compound, space group, case, theory, remark, result, experiment
zincblende gallium(III) nitride, F-43m, +2.25% uniaxial strain along [111], r²SCAN+D3(BJ), -, E(ε) − E(0) 6.613 meV/atom; axial stress under uniaxial loading (tensile positive) 8.494 GPa, -
TiRuO3, R3c, -, GLLB-SC, -, calculated E_gap 1.24 eV, -
Al3NAs2, I-4m2, -, HSE06, -, calculated E_gap 0.88 eV, -
YTiO3, R-3c, -, PBE, -, formation enthalpy -3.13 eV per atom, -
reidite (ZrSiO4), I41/a, -1% biaxial strain in the (100) plane, PBEsol, -, lowest optical phonon frequency at Γ (imaginary shown as negative) 201.3 cm^-1; one-third of the trace of the high-frequency dielectric tensor 4.586; direction-averaged n(0) 2.142, "unstrained ZrSiO4 (zircon, I41/amd): electronic permittivity 3.84 (above 10^12 Hz), refractive index 1.96"
L12 Ag3Au, -, -, WC, -, formation enthalpy -0.04 eV per atom, -
InAlO3, P63/mmc, -, PBE+D2, -, calculated E_gap 2.16 eV, -
TaWC2, P4/mmm, -0.75% biaxial strain in the (001) plane, PBEsol, -, cell volume per atom 10.5 Å³/atom, -
Y2Sc2AlN5, I4/mmm, -, PET-OMAD-S (machine-learned potential), -, second-order elastic constant C44 127.6 GPa; Hill-averaged Poisson ratio 0.193; aggregate compressional wave velocity VP 8.476 km/s; polycrystalline transverse sound velocity 5.226 km/s; Debye temperature derived from elastic moduli 747.7 K, -
MgSb2, I4/mmm, -, LDA, -, electronic DOS in a window of about ±0.4 eV centered on the Fermi energy 0.503 states/eV per atom; energy relative to the P21/m phase 54.05 meV/atom, -
ScPb2NbO6, Pmm2, -1% biaxial strain in the (010) plane, PBEsol, doubtful, electron band mass 0.78 m₀, -
In2PN, P3m1, at 3 GPa, PBE, -, cell volume per atom 20.2 Å³/atom, -
HfPdTe4, P2/m, -, PBE, -, electronic DOS in a window of about ±0.2 eV centered on the Fermi energy 0.517 states/eV per atom, -
HgZnS2, P3m1, -, LDA, -, calculated direct band gap 0.325 eV, -
PtNi3Ge2Si2, Pm, at 3 GPa, PBE, -, electronic DOS in a window of about ±0.2 eV centered on the Fermi energy 0.323 states/eV per atom, -
MgZn6O7, C2/m, -2.4% uniaxial strain along [010], r²SCAN, doubtful, directionally averaged hole effective mass (harmonic mean) 0.879 m₀, -